Calculated properties

monoclinic ordered In$_{0.5}$Ga$_{1.5}$O$_{3}$ in Cm
functional: r2SCANh
theoretical bandgap: 3.24 eV
experiment: In0.5Ga1.5O3 (alloy): band gap 4.55 eV (film)

orthorhombic MgGaAlS$_{4}$ in Pnma
functional: HSE06 hybrid DFT
theoretical bandgap: 3.90 eV

orthorhombic Mg$_{2}$(BO$_{3}$)F in Pnma
functional: Boltzmann equation in the hybrid HSE06
wave-like tunneling fraction of κ$_{L}$ at room temperature from the Boltzmann transport equation with HSE06: 9.56 %
max/min LTC anisotropy at room temperature (DFT-HSE06 + BTE): 1.65
lowest directional lattice thermal conductivity at room temperature from the Boltzmann transport equation with HSE06: 6.61 W/m-K
HSE06-BTE average phonon linewidth normalized by frequency at room temperature: 1.79 %
mean phonon thermal conductivity at room temperature from Boltzmann transport with the HSE06 hybrid functional: 8.30 W/m-K
average lattice thermal conductivity at room temperature for a grain size of 20 nm (HSE06): 4.61 W/m-K

tetragonal ordered Mg$_{0.8}$Zn$_{0.2}$Se in I-4
functional: HSE06 hybrid DFT
theoretical direct band gap: 3.42 eV

triclinic InSe$_{3}$ in P1
functional: HSE06+D3
formation energy: -0.33 eV atom⁻¹

rhombohedral Mg$_{2}$InSbO$_{6}$ in R3
functional: HSE06 hybrid DFT
theoretical direct band gap: 4.57 eV
ρ: 5.63 g/cm3
E$_{compound}$ − E$_{competing}$ phases: 7 meV atom⁻¹
experiment: Mg2InSbO6 (rhombohedral Mg3TeO6 type, R-3): density 5.43 g/cm³ (X-ray density)

hexagonal Sr$_{3}$SbBO$_{3}$ in P6$_{3}$/mmc
functional: Boltzmann equation in the hybrid HSE06
wave-like tunneling fraction of κ$_{L}$ at room temperature from the Boltzmann transport equation with HSE06: 5.87 %
max/min LTC anisotropy at room temperature (DFT-HSE06 + BTE): 1.02
HSE06 lattice thermal conductivity along the least conductive direction at room temperature: 2.53 W/m-K
HSE06-BTE average phonon linewidth normalized by frequency at room temperature: 2.52 %
mean phonon thermal conductivity at room temperature from Boltzmann transport with the HSE06 hybrid functional: 2.56 W/m-K

β-AgVO3 in Cm
functional: r2SCAN with spin-orbit coupling
electronic band gap (r2SCAN meta-GGA, SOC included): 1.65 eV

orthorhombic Y$_{5}$Ni$_{2}$Al$_{3}$ in Cmcm
functional: r2SCAN meta-GGA
cell volume per atom: 22.9 Å3/atom

Ca2TlPb5 in Pbam
functional: r2SCAN+rVV10
bulk modulus K: 44 GPa

orthorhombic CaAg in Cmcm
functional: optB86b-vdW
ρ: 4.72 g/cm3
E$_{compound}$ − E$_{competing}$ phases: -30 meV atom⁻¹
Fermi-level density of states: 0.68 per eV per atom

rhombohedral ordered Mg$_{0.5}$Hg$_{0.5}$Te in R3m
functional: AMSET without the carriers' screening of phonons (r2SCAN's bands fitted to HSE06's, with spin-orbit coupling)
μ$_{h}$ (AMSET, 600 K): 22 cm2/V·s
p-type PF_max (AMSET, 600 K): 8.1 μW/(cm K²)
thermoelectric power from AMSET for 10¹⁹ holes/cm³ at 600 K: 326 μV/K
p-type zT_max at 600 K for an assumed κ$_{lat}$: 0.31
AMSET hole mobility along the second-best axis at 600 K: 31 cm2/V·s
hole POP scattering rate at 600 K (undoped crystal): 160.7 per ps

Ba2CuSi2O7 in P-421m
functional: r2SCAN+U
bulk modulus K: 93 GPa

monoclinic Ag$_{5}$BiO$_{4}$ in P2$_{1}$/c
functional: DD-r2SCANH with spin-orbit coupling
theoretical bandgap: 2.73 eV

Au2HfIn in Fm-3m
functional: DFT (PBEsol)
shear modulus: 29 GPa
E: 82 GPa

tetragonal SrAuIn$_{3}$ in I4mm
functional: r2SCAN meta-GGA
ρ: 7.90 g/cm3
E$_{compound}$ − E$_{competing}$ phases: -21 meV atom⁻¹
cohesive energy per atom: 3.04 eV atom⁻¹
Fermi-level density of states: 0.37 per eV per atom